DFT results

When aluminum nitride [P6_3mc] (hexagonal wurtzite, shear plane (11-22), shear direction [-1-123], cell otherwise free to deform) is calculated with r2SCAN (remark: not checked against measurements), the engineering shear strain at the peak stress is 24.5 %.
We ran PBE0-D3(BJ)//ωB97X-D3(BJ) on the gas-phase reaction e + ZnFCl → ZnCl + F⁺ + 2e (remark: not checked against measurements) and found that its thermochemical threshold energy at 0 K is 22.42 eV.
When LiZrSe2 [P-3m1] (r2SCAN-relaxed structure) is calculated with r2SCAN + Boltzmann transport with a constant mean free path (remark: not checked against measurements; the lattice has imaginary phonons at 295 K in one or more functionals), the transverse orbital magnetoresistance Δρ/ρ (averaged over three axes, with field times mean free path at 100 T nm) is 0.33 %, the transverse orbital magnetoresistance Δρ/ρ (averaged over three axes, with field times mean free path at 1000 T nm) is 18 %, the longitudinal orbital magnetoresistance Δρ/ρ (averaged over three axes, with field times mean free path at 100 T nm) is 0.12 % and the longitudinal orbital magnetoresistance Δρ/ρ (averaged over three axes, with field times mean free path at 1000 T nm) is 8.7 %.
When an isolated neutral Nb–La atom pair (head-on impact, CM-frame energies, lowest electronic state obtained) is calculated with scalar-relativistic PBE0 (remark: not checked against measurements), the distance of closest approach (at 1000 eV) is 0.708 Å and the distance of closest approach (at 3000 eV) is 0.510 Å.
We ran r2SCAN on a pair made of H in an interstitial position and an O interstitial (H_i–O_i) in monoclinic hafnium oxide [P2_1/c] (q = -1) and found that its Bader charge of O (one atom 0.5 Å from the defect's centre) is -1.30 e, its Bader charge of O (mean over 2 atoms 2.2 Å from the defect's centre) is -1.33 e, its Bader charge of O (one atom 2.3 Å from the defect's centre) is -1.27 e, its Bader charge of Hf (mean over 3 atoms 2.4 Å from the defect's centre) is 2.65 e, its Bader charge of O (one atom 2.4 Å from the defect's centre) is -1.37 e and its Bader charge of O (one atom 2.6 Å from the defect's centre) is -1.35 e.
We ran harmonic transition-state theory on RPBE//rev-vdW-DF2 on CFO* → CF* + O* on Mo(110) and found that its log10 of the forward rate constant in s⁻¹ (200 °C) is 9.4, its log10 of the forward rate constant in s⁻¹ (300 °C) is 10.0, its log10 of the forward rate constant in s⁻¹ (400 °C) is 10.4 and its log10 of the backward rate constant in s⁻¹ (300 °C, per site at unit coverages) is -3.7.
When the saddle point for the gas-phase Nb(CH3)3Cl2 + AlH3 → NbH(CH3)2Cl2 + AlH2(CH3) ligand-exchange reaction (singlet pathway) is calculated with ωB97X-D3(BJ), the magnitude of the imaginary frequency is 142 cm-1, the Nb-Al distance (additional bond between the two reactants) is 2.91 Å, the Nb-Al Mayer bond order (additional bond between the two reactants) is 0.31, the Cl-Al distance (additional bond between the two reactants) is 2.23 Å, the Cl-Al Mayer bond order (additional bond between the two reactants) is 0.71 and the total Hirshfeld charge on the first reactant's atoms is 0.12 e.
When the first transition state in the aqueous cleavage of the Si-C bond of Si(OH)3-CH2SiH3 (a cluster model of SiC or SiCO) by water (3 further explicit waters, in pure water, associative path; at this point: Si-O forms and 2 H transfers) is calculated with ωB97M-V/SMD//B3LYP-D4, the Si-C Wiberg bond order (bond to the leaving group) is 0.74, the intrinsic atomic orbital charge on the central Si is 1.76 e, the intrinsic atomic orbital charge on the leaving C is -1.10 e and the Si-O Wiberg bond order (forming bond) is 0.48.
We ran ωB97M-V//PBE0-D3(BJ) on the gas-phase reaction [AlH2(NEtMe)]2 → 2 AlH2(NEtMe) (remark: not checked against measurements) and found that its dissociation enthalpy at 298 K is 233.2 kJ/mol, its Gibbs energy of reaction at 298 K and 1 bar is 168 kJ/mol, its Gibbs energy of reaction at 500 K and 1 bar is 123 kJ/mol and its Gibbs energy of reaction at 700 K and 1 bar is 79 kJ/mol.
When the 180° domain wall on the (11-20) plane in wurtzite Zn0.833Cd0.167O (armchair-type inversion domain boundary, one disorder realization with 240 sites) is calculated with r2SCAN+rVV10, the lattice constant a (of a single domain) is 3.287 Å and the lattice constant c (of a single domain) is 5.273 Å.
We ran RPBE ΔSCF on r2SCAN+rVV10 geometries on a Cl atom (bonded to H, and to Ru of the surface; donating an H bond to O) of intact adsorbed HCl on (2×2)-O_hcp/Ru(0001) at θ_O = 0.25 (at a coverage of 0.99/nm²) (remark: not checked against measurements; at best metastable, as a reacted form is lower) and found that its core-level Cl 2p3/2 binding-energy shift (relative to Cl bonded to H in gaseous HCl, after adding the adsorbate-free surface's work function) is -2.01 eV.
We ran B2GP-PLYP-D3(BJ)//ωB97X-D3(BJ) on the gas-phase dissociative ionization e⁻ + AsHPh → AsH + Ph⁺ + 2 e⁻ (remark: not checked against measurements) and found that its thermochemical threshold energy at 0 K is 11.24 eV.
When oxygen vacancies in corundum-type gallium oxide (neutral point defects, number density 1·10²⁰ cm⁻³) is calculated with r2SCAN + T-matrix and Boltzmann transport (remark: this method missed its lab check; the change in the bonds probably reaches beyond the atoms calculated; a lower structure may have been missed; this charge state may not be the stable one), the mean phonon-defect scattering rate (1.5 THz) is 100 ns⁻¹, the mean phonon-defect scattering rate (2 THz) is 6.2 ns⁻¹, the mean phonon-defect scattering rate (3 THz) is 30 ns⁻¹, the mean phonon-defect scattering rate (4 THz) is 60 ns⁻¹, the mean phonon-defect scattering rate (6 THz) is 80 ns⁻¹ and the mean phonon-defect scattering rate (8 THz) is 92 ns⁻¹.
We ran r2SCAN + Landauer transport on the Σ19 (532)[-111] symmetric tilt grain boundary in fcc Ir (remark: this method missed its lab check; may not be converged) and found that its specific resistance is 0.642 fΩ m², its mean electron reflection probability is 56.2 % and its Landauer conductance per area is 0.8751 ×10¹⁵ S/m².
We ran transition-state theory on r2SCAN+rVV10 on the reaction BuSH → C4H9S* + H* (by C-H scission; BuSH = butanethiol) on clean (100) surface of TiC (supercell area 1.21 nm², p_gas = 10 Pa) (remark: this method missed its lab check on sticking probabilities; the product can fall back, so it assumes a further step that takes 1 s; with estimated vibrations) and found that its log10 of the net rate per site in s⁻¹, ignoring competing reactions (150 °C) is -15.2, its log10 of the net rate per site in s⁻¹, ignoring competing reactions (250 °C) is -15.0, its log10 of the net rate per site in s⁻¹, ignoring competing reactions (350 °C) is -14.8 and its log10 of the net rate per site in s⁻¹, ignoring competing reactions (450 °C) is -14.6.
We ran HSE06 ΔSCF on r2SCAN+rVV10 geometries on a Cl atom (bonded to Al of the surface) of the adsorbed product of the step SiMe3Cl → SiMe3* + Cl* on bare α-Al2O3(0001) (coverage 0.73 per nm²) (remark: not checked against measurements; the product may have lower forms) and found that its core-level Cl 2p3/2 binding-energy shift (relative to Cl bonded to Si in gaseous SiMe3Cl) is -2.31 eV.
We ran PBEsol on RbCu4S3 [P4/mmm] (r2SCAN-relaxed structure) and found that its product ρλ of resistivity and mean free path (constant mean free path, along a) is 21.8 ×10⁻¹⁶ Ω m², its product ρλ of resistivity and mean free path (constant mean free path, along c) is 121 ×10⁻¹⁶ Ω m² and its product ρλ of resistivity and mean free path (constant mean free path, from the conductivity's mean over directions) is 30.0 ×10⁻¹⁶ Ω m².
We ran r2SCAN+rVV10 on the reaction Si-O + H2O → Si-OH + H-O of one molecule with one Si-O bond in B- and P-doped silica glass with B:P:Si = 3:2:14 (simulated as Si28B6P4O75) (at a typical Si–O–Si linkage of 128°, breaking bond 1.64 Å, target Si bonded to 4 O, leaving O to 2 Si) (remark: the glass is a bond-switching model; a higher saddle may lie on the way) and found that its theoretical gap of the cell at Γ (at the transition state) is 5.71 eV.
We ran binary-encounter-Bethe (BEB) theory on Hartree-Fock orbitals with an ωB97M-V threshold on gaseous Co(MeCp)(CO) (name: carbonyl(methylcyclopentadienyl)cobalt) (remark: not checked against measurements; Hartree-Fock's electronic state may differ from DFT's) and found that its electron-impact ionization rate coefficient (Maxwellian electrons, kT = 2 eV) is 7.2e-16 m³/s, its electron-impact ionization rate coefficient (Maxwellian electrons, kT = 3 eV) is 4.4e-15 m³/s, its electron-impact ionization rate coefficient (Maxwellian electrons, kT = 5 eV) is 2.4e-14 m³/s and its electron-impact ionization rate coefficient (Maxwellian electrons, kT = 10 eV) is 1.2e-13 m³/s.
When the reaction O-H* + WCl5 → O-WCl4* + HCl on methylated amorphous SiO2 (a model of SiOCH), with 2.8 Si-CH3 and 1.4 OH per nm² (1.45 nm² cell) is calculated with rev-vdW-DF2//r2SCAN+rVV10 (remark: not checked against measurements; one patch of a glass that a learned potential made; the slab may have a lower form), the reaction energy (from the separated reactants to the adsorbed products) is -0.50 eV, the reaction energy (from the separated reactants to the separated products) is -0.36 eV and the desorption energy of the gaseous product is 0.14 eV.
We ran harmonic transition-state theory on RPBE//rev-vdW-DF2 on the splitting of CHNH* into CH* and NH* on the NiSi2(111) surface with silicon as the outermost layer (remark: the surface itself rearranges) and found that its log10 of the forward rate constant in s⁻¹ (200 °C) is -6.6, its log10 of the forward rate constant in s⁻¹ (300 °C) is -3.1, its log10 of the forward rate constant in s⁻¹ (400 °C) is -0.7 and its log10 of the backward rate constant in s⁻¹ (300 °C, per site at unit coverages) is 1.5.
We ran LAK on r2SCAN geometries on an O atom (neighbours In at 2.14 Å (which has 5 O), In at 2.14 Å (5 O), In at 2.20 Å (5 O), Zn at 2.33 Å (4 O); 2.58 Å from the defect) at an O vacancy holding two H (charge 0; as two H on metals; the missing O was bonded to 3 In; nearest metals In at 2.0 Å, In at 2.4 Å, In at 2.5 Å, In at 2.6 Å and In at 3.1 Å) in amorphous InGaZnO_x (In/Ga/Zn molar ratio 5/1/6) (remark: such values missed their lab check; a learned potential made the glass; includes a lasting rearrangement of the glass) and found that its quadrupole coupling C_Q of ¹⁷O is -2.12 MHz and its field-gradient asymmetry η is 0.35.
When an isolated neutral Li–Sb atom pair (lowest electronic state found, relative to the separated-atom limit) is calculated with scalar-relativistic CCSD(T) (remark: not checked against measurements), the interaction energy (0.35 Å apart) is 893.4 eV, the interaction energy (0.4 Å apart) is 636.7 eV, the interaction energy (0.45 Å apart) is 470.0 eV, the interaction energy (0.5 Å apart) is 357.4 eV, the interaction energy (0.6 Å apart) is 217.5 eV and the interaction energy (0.7 Å apart) is 134.2 eV.
We ran HSE06 on A15 Nb3Rh (r2SCAN-relaxed structure) and found that its ballistic conductance per area (across the (001) plane) is 0.451 ×10¹⁵ S/m², its ballistic conductance per area (across the (110) plane) is 0.474 ×10¹⁵ S/m² and its ballistic conductance per area (across the (111) plane) is 0.501 ×10¹⁵ S/m².
When a surface Ni atom (bonded to 6 Al and 4 Ni, and to C of the adsorbate; 0.1 Å below the adsorbate-free surface's top heavy atom; one of 2 alike) beside reacted GaEt3 (split into C4H10Ga (on Al and Ni) and C2H5 (on Al and Ni)) on bare NiAl (110) substrate (at a coverage of 1.08/nm²) is calculated with r2SCAN+rVV10 (remark: other products may be lower), the shortest bond length Ni-Al is 2.43 Å, the longest bond length Ni-Al is 2.52 Å, the shortest bond length Ni-Ni is 2.82 Å, the longest bond length Ni-Ni is 2.93 Å and the bond length Ni-C (to the adsorbate) is 2.36 Å.
When the second intermediate in the aqueous cleavage of the Ge-O bond of Ge(OH)3-OGeH3 (a cluster model of GeO2) by H3PO4 (3 further explicit waters, etchant at 1 mol/L, associative path; at this point: adduct) is calculated with ωB97M-V/SMD//B3LYP-D4, the Ge-O Wiberg bond order (bond to the leaving group) is 0.40, the intrinsic atomic orbital charge on the central Ge is 1.74 e and the intrinsic atomic orbital charge on the leaving O is -0.78 e.
When vacancy-mediated Zn diffusion in scandium trialuminide [Pm-3m] (substitutional on the Al site, paired with V_Al) is calculated with r2SCAN (remark: this method missed its lab check), the activation energy of diffusion at a fixed vacancy concentration is 1.11 eV.
We ran scalar-relativistic r2SCAN on an isolated neutral Xe–Tl atom pair (most stable electronic state found, plus sign indicates excess positive charge on the Tl side) and found that its dipole moment (2.6 Å apart) is -2.51 D, its dipole moment (2.8 Å apart) is -1.99 D, its dipole moment (3 Å apart) is -1.55 D, its dipole moment (3.25 Å apart) is -1.10 D and its dipole moment (3.5 Å apart) is -0.77 D.
When an adlayer of atomic Si on Si-terminated HfSi(210) (axes b < c < a) (slab cell with a surface area of 1.07 nm²) is calculated with r2SCAN+rVV10//rev-vdW-DF2 (remark: not checked against measurements), the mean formation energy per adsorbate (0.9 per nm², against SiH4(g) and H2(g)) is 0.00 eV, the mean formation energy per adsorbate (15.0 per nm², against SiH4(g) and H2(g)) is -0.23 eV, the mean formation energy per adsorbate (16.8 per nm², against SiH4(g) and H2(g)) is -0.09 eV and the mean formation energy per adsorbate (18.7 per nm², against SiH4(g) and H2(g)) is 0.05 eV.
When a shorted capacitor of polar (Pca21) HfO2 (001) between Si-ended CoSi2(001) electrodes (8 cation planes thick, fluorite-type CoSi2 strained to fit the film, abrupt single-domain model, polarization counted from cubic fluorite, at the interface that the polarization points away from) is calculated with r2SCAN+rVV10 (remark: not checked against measurements; the electrode is strained by up to 5.6%), the areal density of contacts from the film's O to the electrode's Si is 7.6 per nm², the shortest length of contacts from the film's O to the electrode's Si is 1.68 Å, the mean length of contacts from the film's O to the electrode's Si is 1.68 Å, the areal density of contacts from the film's Hf to the electrode's Si is 22.9 per nm², the shortest length of contacts from the film's Hf to the electrode's Si is 3.14 Å and the mean length of contacts from the film's Hf to the electrode's Si is 3.30 Å.
When SiN adsorbed on Si-terminated tetragonal WSi2(112) is calculated with rev-vdW-DF2 (remark: this method missed its lab check; the surface itself rearranges), the formation energy (against NH3(g), SiH4(g) and H2(g)) is -0.32 eV.
When a vacancy of Sn next to interstitial H in alpha-SnO [P4/nmm] (charge -1, atom: O with 1 H at 0.97 Å and 3 Sn at 2.29 to 2.34 Å, 1.0 Å from the defect) is calculated with r2SCAN ΔSCF (remark: such values missed their lab check), the core-level O 1s binding-energy shift (relative to the perfect crystal) is 1.33 eV, the initial-state part of the O 1s shift (relative to the perfect crystal) is 0.47 eV and the final-state (screening) part of the O 1s shift (relative to the perfect crystal) is 0.86 eV.